Computed values

Calculations on Li2 Sb1 Sn1 in Fm-3m with r²SCAN yield a photon-energy span of the optically clear window above the lowest-lying plasmon mode of 0.00 eV, a photon-energy span of the hyperbolic band of 0.00 eV, a chroma of 3, a CIELAB lightness of 95, a CIELAB a* of 0.00 and a b* value of 3.
With r²SCAN+rVV10, we obtain for F1 P1 Ru1 Sr1 in P4/nmm a formation enthalpy of -2.27 eV/atom.
Calculations on CaZnC3 in P6/mmm with GGA-PBEsol yield a crystallographic density Dx of 3.46 g/cm³ and a D(EF) of 0.42 per eV per atom.
With anisotropic Eliashberg theory in PBEsol, we obtain for Ir2 Sc1 Y1 in P4/mmm a superconducting transition temperature from anisotropic Eliashberg theory of 0.0 K.